DFT results

In5P2AsBi2 (Cm, monoclinic) | PET-OMAD-S (machine-learned potential) | ΔH_f: -0.06 eV per atom
Mn3Ge (Pm-3m, cubic) | r²SCAN (remark: doubtful) | ΔH_f: -0.07 eV per atom
ordered In0.75Ga0.25Sb (P-43m, cubic) | PET-OMat-S (machine-learned potential) | ΔH_f: -0.11 eV per atom
MnHg2Sn2 (Fmmm, orthorhombic) | GGA-PBE (remark: doubtful: it includes the strain energy of another functional's geometry) | ΔH_f: 0.14 eV per atom
TiSi2N4 (I-42d, tetragonal) | GGA-PBE | ΔH_f: -0.97 eV per atom
YScGa6N8 (C2/m) | r²SCAN | ΔH_f: -0.55 eV per atom
Li2TaVO6 (R3) | revPBE | ΔH_f: -2.29 eV per atom
nickel chromite (Imma, orthorhombic) | GGA-PBE | ΔH_f: -1.61 eV per atom [observed: NiCr2O4 (cubic, Fd-3m): formation enthalpy = -1375.7 kJ/mol (298 K)]
matlockite PbFCl | MS2 (remark: doubtful: it includes the strain energy of another functional's geometry) | ΔH_f: -1.73 eV per atom [observed: formation enthalpy = -1.847 eV/atom (298 K)]
Ag3CuIn2Sn2 (Pm, monoclinic) | PET-OMat-S (machine-learned potential) | ΔH_f: 0.02 eV per atom
ordered MoSe0.5Te1.5 (P-6m2, hexagonal) | rev-vdW-DF2 | ΔH_f: -0.34 eV per atom
molybdenum monoarsenide (P63/mmc, hexagonal) | LDA (remark: doubtful: it includes the strain energy of another functional's geometry) | ΔH_f: -0.24 eV per atom